Simulation summary

RPBE//rev-vdW-DF2 run on reaction Rh(C2H4)2(Cp)* → Rh(cyclo[CCHCHCHCH])(C2H4)2* + H* on Rh(111) precovered with 10.2 O per nm², supercell area of 1.57 nm² (remark: any barrier to entering the layer is left out) finished: apparent activation energy relative to the gas-phase reactant = 1.37 eV
r2SCAN+rVV10 with PBEsol's Born charges and ε∞ run on rutile TiO2 with 1 Ba for Ti and 2 interstitial H in 8 formula units, lowest arrangement found, stress-free, space group Cm, the ideal rutile cell's axes a ≤ b, single domain at 0 K and fixed strain (remark: this method missed its lab check; the rutile cell is partly reconstructed; undoped rutile TiO2 comes out much too soft) finished: static relative permittivity εr (lowest principal value) = 14.3, middle eigenvalue of the static dielectric tensor = 32.6, maximum principal static relative permittivity = 55.8
r2SCAN+rVV10 run on wurtzite AlN with O on 6.25% of the anion sites and compensating vacancies on 2.08% of the cation sites, (0001) film at -1% biaxial strain, Al47N45O3 cell finished: mean net Bader charge of Al = 2.51 e, mean net Bader charge of N = -2.50 e, mean net Bader charge of O = -1.75 e
r2SCAN run on titanium trialuminide [I4/mmm, no. 139], C interstitial defect, energetically preferred site, C with 4 Al and 2 Ti neighbors (remark: rough, from a coarse k-mesh) finished: trace of the relaxation volume tensor = 4.9 Å^3
ωB97M-V//ωB97X-D3(BJ) run on the gas-phase dissociative ionization e⁻ + Si(NMe2)3(OH) → Si(NMe2)3⁺ + OH + 2 e⁻ (remark: not checked against measurements) finished: thermochemical threshold at 0 K = 10.57 eV
DD-r2SCAN run on beta-silicon nitride, Ti-on-Si substitution, minimum-energy configuration at every charge state (remark: the supercell may bias an open shell's anisotropy; not checked against measurements) finished: change in formation energy per unit tensile biaxial strain in the (001) plane for charge state -2 with the Fermi level at the valence band maximum = -239 meV/%, rate of change of the formation energy with uniaxial-stress tensile strain along [100], q = -2, Fermi energy at the valence band edge, lowest value over orientations = -171 meV/%, upper limit over orientations of the formation energy vs. tensile strain slope, uniaxial stress along [100], charge -2, Fermi energy at the valence band edge = -3 meV/%
a collision-limit estimate on CCSD(T)//PBE0-D3(BJ) run on gas-phase reaction Sr(acac)2 → Sr(acac) + acac, acac: acetylacetonato (remark: not checked against measurements) finished: log10(k∞,max/s⁻¹) at 200 °C = -33.9, log10(k∞,max/s⁻¹) at 300 °C = -24.4, log10(k∞,max/s⁻¹) at 400 °C = -17.7
transition-state theory on ωB97M-V//r2SCAN+rVV10 run on a-SiO2 with a surface OH coverage of 4.1 per nm², reaction Mo(CO)6 → Mo(CO)5* + CO, 1.45 nm² slab cell, gas phase at 10 Pa (remark: r2SCAN+rVV10 missed its lab check on sticking probabilities; one patch of a glass that a learned potential made; the slab has a lower form) finished: log10 of net reaction events per site per second at 150 °C, disregarding competing reactions = -3.8, log10 of net reaction events per site per second at 250 °C, disregarding competing reactions = -3.2, log10 of net reaction events per site per second at 350 °C, disregarding competing reactions = -2.7, log10 of net reaction events per site per second at 450 °C, disregarding competing reactions = -2.4